Calculated properties

At the SCAN level, 1T-HfTe2 shows an average DOS within approximately ±0.4 eV of the Fermi level of 0.230 states/eV per atom. At the optB86b-vdW level, Ta4NiIr7 in C2/m ((001)-plane biaxial strain: +1%) shows an average DOS within approximately ±0.4 eV of the Fermi level of 0.599 states/eV per atom. According to r²SCAN+D4+SOC, Ga3NSb2 in F222 has an average DOS within approximately ±0.4 eV of the Fermi level of 0.204 states/eV per atom. At the r2SCAN level, ordered Mg0.25Hg0.75Se in P-43m shows a highest Gamma-point phonon wavenumber of the calculated cell of 272.6 cm^-1 and an excess enthalpy over a mechanical mixture of F-43m MgSe and F-43m HgSe of 12.82 meV atom⁻¹. According to r2SCAN, MgSiO3 post-perovskite in Cmcm (+2% uniaxial strain along [010]) has a lattice constant a of 2.683 Å, a unit-cell edge length b of 9.275 Å, a c of 6.631 Å, a crystallographic density Dx of 4.041 g/cc, an average nearest-neighbor distance ⟨dNN⟩ of 1.848 Å and a minimum first-shell distance around Si of 1.789 Å. In experiments on unstrained MgSiO3 (phase not stated), the density is 3.19 g/cm³ (monoclinic). According to r2SCAN, ordered Hg0.25Cd0.75S in R3m (constrained to the HgZn3S4 lattice) (remark: doubtful) has a mean electronic dielectric constant ε∞ of 6.207 and a polarization-averaged long-wavelength refractive index of 2.491. According to EV93, RbKSe5 in Cm (remark: doubtful) has a mean electronic dielectric constant ε∞ of 8.583 and a polarization-averaged long-wavelength refractive index of 2.930. At the r2SCAN level, LaAgOS in Cmme shows a θD from elastic constants of 257.8 K.